GAM predicts that ordered TiPtSi0.5Ge0.5 (P21/m, monoclinic) (8 GPa) has an atomic volume of 14 Å³/atom.
PET-MAD-S 1.6 (machine-learned potential) predicts that AgCdY10 (I4/mmm, tetragonal) has an atomic volume of 31 Å³/atom.
CHGNet 0.3.0 (machine-learned potential) predicts that NiPt (Pmma, orthorhombic) (6 GPa) has an atomic volume of 13 Å³/atom.
PET-OMAD-S (machine-learned potential) predicts that Pd6AlSb (P4/mmm) has an atomic volume of 15 Å³/atom.
SevenNet-l3i5+D3(BJ) (machine-learned potential) gives ClIPSbSr4 (P1, triclinic) an atomic volume of 34 Å³/atom.
SevenNet-0 (machine-learned potential) gives Cd3Pb2SeTe4 (Immm, orthorhombic) an atomic volume of 31 Å³/atom.
HSE12 gives Mn2CoGe (P4/mmm) (-1.5% biaxial strain in the (001) plane) (remark: doubtful: it relaxed to a cell whose proportions differ from the given one's by over 8%) an atomic volume of 15 Å³/atom.
DFT-r2SCAN predicts that GeMg4O5 (I4/mmm, tetragonal) has an atomic volume of 10 Å³/atom.
DFT-HSE06 gives AlBeIrTi (F-43m, cubic) an atomic volume of 13 Å³/atom.
PET-OMat-S (machine-learned potential) predicts that Al6Si5 (R-3c, rhombohedral) (-1% axial strain in the [0001] direction) has an atomic volume of 19 Å³/atom.
HISS predicts that CoNi3Si4V4 (Pmm2, orthorhombic) has an atomic volume of 13 Å³/atom.
DFT-r2SCAN gives Sr2CdGeN (P21/m) (-3% biaxial strain in the (001) plane) an atomic volume of 24 Å³/atom.
DFT-r2SCAN gives ordered Hf0.5Ti0.5PdGe2 (P4mm, tetragonal) an atomic volume of 16 Å³/atom.
DFT-r2SCAN gives AlIn3N3P (P3m1, trigonal) an atomic volume of 16 Å³/atom.
DFT-PBEsol gives Ag3AlCo3 (R3m, rhombohedral) (non-spin-polarized) an atomic volume of 13 Å³/atom.
r2SCAN+D3(BJ) predicts that F2O6P2Te (P-3, trigonal) (biaxial ε∥ = +1%, (0001) plane) has an atomic volume of 14 Å³/atom.